Computed values

Compound & Case & Theory & Remark & Charge transition level (CTL) +2/0 with the β-Ga2O3 VBM set to zero [eV] & Charge transition level (CTL) 0/-1 with the β-Ga2O3 VBM set to zero [eV] \\
\hline
N on O's site near the interface of amorphous Al2O3 on β-Ga2O3(-201) & 3.3 Å into β-Ga2O3 from interface 1 & HSE06 & one site in one model; this method missed its lab check & 1.73 & 2.77 \\